Computed values

Calculations on the band of the bend of OH bonded to Si (mixed with the Si-O stretch of OH bonded to Si; motion of the slab's own bonds; 2 modes per cell) at the reacting site before the step O-H* + SiMe3(OEt) → O-SiMe2(OEt)* + CH4 on α-cristobalite SiO2(101) surface with 4.9 single silanol groups per nm² (A_cell = 1.6 nm²) with rev-vdW-DF2 (remark: such values missed their lab check in r2SCAN+rVV10) yield a harmonic band position averaged over modes with intensities as weights of 977 cm^-1.

Calculations on the band of the rock of CH3 bonded to Si (the lower in wavenumber of 2 such; one mode per cell) at the reacting site after the step N-H* + SiMe3(NMe2) → N-SiMe2(NMe2)* + CH4 on β-Si3N4(0001) with 6.0 NH2/nm² and 6.0 NH/nm² (A_cell = 1.5 nm²) with r2SCAN+rVV10 (remark: such values missed their lab check in r2SCAN+rVV10; the product may have lower forms) yield a harmonic wavenumber of 749 cm^-1 and a vibrational wavenumber in the harmonic approximation with hydrogen exchanged for deuterium of 575 cm^-1.

With RPBE at r2SCAN's lattice, we obtain for sodium in an interstitial position in c-Si (charge +1, Td symmetry, local vibrational mode: the only one, mostly of atoms other than the defect's Na, 3-fold degenerate) (remark: may depend on the cell's size and k-points) a harmonic wavenumber of 525 cm^-1.

With rev-vdW-DF2, we obtain for the band of the N-H stretch of NH bonded to three Ta (12 modes per cell) on θ-TaN(0001), with a full layer of NH in the places of the next N (A_cell = 0.9 nm²) (remark: such values missed their lab check in r2SCAN+rVV10; an idealized termination) a harmonic band position averaged over modes with intensities as weights of 3384 cm^-1.

With r2SCAN+rVV10, we obtain for the band of the bend of OH bonded to two Hf (the 4th highest in wavenumber of 7 such; one mode per cell) at the reacting site after the step O-HfCl3* + H2O → O-HfCl2(OH)* + HCl (earlier: HfCl4 binds at O-H and loses Cl as HCl) on amorphous HfO2 with 6.7 OH per nm² (1.2 nm² cell) (remark: such values missed their lab check in r2SCAN+rVV10; one small patch, and a learned potential made the glass; the product may have lower forms) a harmonic wavenumber of 808 cm^-1.

Calculations on the band of the O-H stretch of OH bonded to two Zn (one mode per cell) at the reacting site before the step O-H* + TiCl4 → O-TiCl3* + HCl on amorphous InGaZnO4 surface carrying 6.9 × 10¹⁴ OH/cm² (A_cell = 1.2 nm²) with PBEsol (remark: such values missed their lab check in r2SCAN+rVV10; one small patch, and a learned potential made the glass) yield a harmonic wavenumber of 3642 cm^-1.